Calculated properties

AgCu2PS4 (Pmn21), V on Cu's site, in the growth that favours it most
functional: r²SCAN with HSE06 band edges
formation energy with the Fermi level at midgap: 2.58 eV

ZnIn$_2$TeSe$_3$ (P1), N substituting for Te, in the growth that favours it most
functional: r²SCAN+rVV10 with HSE06 band edges
remark: further charges may be stable
formation energy with the Fermi level at midgap: 2.87 eV